First-principles data

Within r²SCAN, intermetallic Ba2Rh5Sn4 (space group Fmmm) is found to have an elastic constant (C11) of 163 GPa, an elastic constant (C12) of 45.9 GPa, an elastic constant (C13) of 83.7 GPa, an elastic constant (C22) of 114 GPa, an elastic constant (C23) of 64.0 GPa and an elastic constant (C33) of 184 GPa.

the cesium manganese chloride Cs4Mn3Cl10 (space group I4/mmm) was studied in r2SCAN+U+rVV10, where its elastic constant (C11) equals 55.4 GPa, its elastic constant (C12) equals 18.0 GPa, its elastic constant (C13) equals 17.7 GPa, its elastic constant (C33) equals 53.6 GPa, its elastic constant (C44) equals 5.8 GPa and its elastic constant (C66) equals 19.2 GPa.

intermetallic La7Ir4Pd (space group Cm) was studied in r²SCAN, where its elastic constant (C44) equals 5.9 GPa, its elastic constant (C55) equals 19.1 GPa, its elastic constant (C66) equals 24.3 GPa, its elastic constant (C15) equals -5.3 GPa, its elastic constant (C25) equals -1.4 GPa and its elastic constant (C35) equals 3.0 GPa.

Within r²SCAN, Ca2NiPt2 (space group Immm) is found to have an elastic constant (C11) of 189 GPa, an elastic constant (C12) of 91.2 GPa, an elastic constant (C13) of 43.1 GPa, an elastic constant (C22) of 211 GPa, an elastic constant (C23) of 50.1 GPa and an elastic constant (C33) of 143 GPa.

the strontium titanium oxide SrTiO3 (space group P21/m) was studied in r²SCAN, where its elastic constant (C11) equals 110 GPa, its elastic constant (C12) equals 69.3 GPa, its elastic constant (C13) equals 49.3 GPa, its elastic constant (C22) equals 177 GPa, its elastic constant (C23) equals 76.5 GPa and its elastic constant (C33) equals 80.5 GPa.

Within r²SCAN, La2CuPtO6 (space group C2/m) is found to have an elastic constant (C44) of 44.4 GPa, an elastic constant (C55) of 48.5 GPa, an elastic constant (C66) of 22.0 GPa, an elastic constant (C15) of -32.1 GPa, an elastic constant (C25) of -19.3 GPa and an elastic constant (C35) of -24.8 GPa.

C18H33N3O5 (space group P1) was studied in r2SCAN+rVV10, where its elastic constant (C45) equals 0.1 GPa, its elastic constant (C46) equals -0.4 GPa and its elastic constant (C56) equals 0.9 GPa.

Within r²SCAN, intermetallic YFeNi (space group Imma) is found to have an elastic constant (C44) of 58.6 GPa, an elastic constant (C55) of 46.2 GPa and an elastic constant (C66) of 34.6 GPa.

Within r²SCAN, La2Ru2Ge2C (space group C2/m) is found to have an elastic constant (C46) of 2.3 GPa.

Within r²SCAN, the nickel iridium germanide NiIrGe2 (space group Pmn21) is found to have an elastic constant (C44) of 120 GPa, an elastic constant (C55) of 80.8 GPa and an elastic constant (C66) of 105 GPa.

Within r²SCAN, intermetallic HoCuAl (space group P-62m) is found to have an elastic constant (C11) of 142 GPa, an elastic constant (C12) of 55.4 GPa, an elastic constant (C13) of 76.7 GPa, an elastic constant (C33) of 122 GPa and an elastic constant (C44) of 69.1 GPa.

the calcium iridium nitride Ca3IrN3 (space group P63/m) was studied in r²SCAN, where its elastic constant (C11) equals 138 GPa, its elastic constant (C12) equals 86.4 GPa, its elastic constant (C13) equals 43.2 GPa, its elastic constant (C33) equals 214 GPa and its elastic constant (C44) equals 52.6 GPa.